## Ru(0001), with a quarter layer of O in hcp hollows (2×2), Cl atom (bonded to Ru of the surface; one of 3 alike) of reacted InCl3 (split into In (on Ru) and 3 × Cl (on Ru)), coverage 0.99 per nm²
r²SCAN+rVV10 results
remark: other products may be lower
d(Cl–Ru_surf): 2.34 Å
vertical distance above the highest heavy atom of the adsorbate-free surface: 1.2 Å

## gas-phase reaction Zr(OEt)4 → Zr(OEt)3 + OEt
ωB97M-V//PBE0-D3(BJ) results
remark: not checked against measurements
bond-breaking enthalpy at 298 K: 467.3 kJ mol⁻¹
reaction Gibbs free energy at 298 K and 1 bar: 403 kJ mol⁻¹
reaction Gibbs free energy at 500 K and 1 bar: 356 kJ mol⁻¹
reaction Gibbs free energy at 700 K and 1 bar: 309 kJ mol⁻¹

## [Zn(C₂H₈N₂)(H₂O)₄]²⁺ in aqueous solution, octahedral, singlet, ligand bound by 2 amine N; ligand, in any protonation state: ethylenediamine
ωB97M-V/SMD//B3LYP-D4 with no outer waters results
highest occupied molecular orbital (HOMO) energy: -10.346 eV
LUMO energy (may be a diffuse state): 0.427 eV
implicit-solvent free energy of solvation: -844.1 kJ mol⁻¹
dipole moment μ about the centre of mass: 5.54 D

## isolated Zn⁰–Br⁰ atom pair, lowest-lying electronic state obtained
scalar-relativistic r²SCAN results
highest occupied molecular orbital (HOMO) energy at r = 1.2 Å: -3.94 eV
highest occupied molecular orbital (HOMO) energy at r = 1.3 Å: -4.22 eV
highest occupied molecular orbital (HOMO) energy at r = 1.4 Å: -4.46 eV
highest occupied molecular orbital (HOMO) energy at r = 1.5 Å: -4.67 eV
highest occupied molecular orbital (HOMO) energy at r = 1.6 Å: -4.85 eV
highest occupied molecular orbital (HOMO) energy at r = 1.8 Å: -5.20 eV